{"formula": "YSc5N6", "sg": "Pmmm", "xc": "SCAN", "calculated widest gap near the Fermi level [eV]": 0.360, "calculated gap between filled and empty levels [eV]": 0.360}
{"formula": "GeSi2N4", "sg": "Pm", "case": "neutral V_Ge (site 1 of 2), 28-site supercell, all Δμ = 0 relative to the elemental phases", "xc": "PBE+D3(BJ)", "remark": "doubtful: it includes the strain energy of another functional's geometry", "formation energy [eV]": 8.7}
{"formula": "Bi2SbGaTe6", "sg": "Cm", "case": "2D form, 1-layer", "xc": "rev-vdW-DF2", "remark": "doubtful", "ionization energy [eV]": 5.3}
{"formula": "ordered TiGe0.5Si1.5", "sg": "C2", "xc": "GGA-PBE", "density of states within about 0.4 eV of the Fermi level [states/eV per atom]": 0.363}
{"formula": "BiVN2F2", "sg": "Cmmm", "case": "(010) surface plane, film thickness 11.3 Å", "xc": "GGA-PBE", "density of states within about 0.2 eV of the Fermi level [states/eV per atom]": 0.544, "spin polarisation near the Fermi level [%]": 47.26, "largest spin moment on one atom [μB]": 0.881}
{"formula": "ThFePb", "sg": "P-62m", "xc": "GGA-PBEsol", "net magnetic moment [μB/atom]": 0.2}
{"formula": "CrFeTe2", "sg": "P-3m1", "case": "(11-20) surface, 6.0 Å film", "xc": "GGA-PBEsol", "calculated band gap [eV]": 0.0}
{"formula": "willemite-II Si3N4", "experiment": "Si3N4 (amorphous): band gap = 5.0 eV (approximate value)", "xc": "HSE", "calculated widest gap near the Fermi level [eV]": 5.418, "calculated gap between filled and empty levels [eV]": 5.418}
{"formula": "ordered Ga0.5Al0.5P", "sg": "P-4m2", "case": "(100) surface plane, film thickness 13.4 Å", "xc": "HSE06@PBE", "ionization energy [eV]": 6.0}
{"formula": "TaTiRu2", "case": "(110) thin film, t ≈ 9 Å, outermost Ru atoms replaced with Ni", "xc": "DFT-LDA", "density of states within about 0.2 eV of the Fermi level [states/eV per atom]": 1.078}
{"formula": "Zn3SeTe2", "sg": "P3m1", "xc": "RPBE+D3", "hole mass (harmonic mean over directions) [m_e]": 0.209}
{"formula": "MgZnSe2", "sg": "P63mc", "case": "Sb substituting for Mg, 25% Sb", "xc": "GGA-PBEsol", "lattice constant a [Å]": 4.039, "lattice constant c [Å]": 14.10, "mean distance from the doped site to its 4 nearest neighbours [Å]": 2.892, "change in volume per atom [%]": 2.662}
{"formula": "B20 CrSi", "case": "(001) surface plane, film thickness 6.9 Å", "xc": "GGA-PBE", "remark": "doubtful", "density of states within about 0.2 eV of the Fermi level [states/eV per atom]": 0.766, "spin polarisation near the Fermi level [%]": 11.80, "largest spin moment on one atom [μB]": 1.791}
{"formula": "Rb2PdAgF6", "sg": "I4/mmm", "xc": "GGA-PBEsol", "formation energy [eV/atom]": -1.9}
{"formula": "ZrVNi4", "sg": "C2/m", "xc": "PET-OMat-S (machine-learned potential)", "shear modulus (Hill average) [GPa]": 54.53, "Young's modulus (Hill average) [GPa]": 147.2}
{"formula": "CdHg2Zn3Te6", "sg": "P3m1", "case": "neutral V_Hg (site 1 of 2), 36-site supercell, all Δμ = 0 relative to the elemental phases", "xc": "MACE-MPA-0 (machine-learned potential)", "formation energy [eV]": 0.6}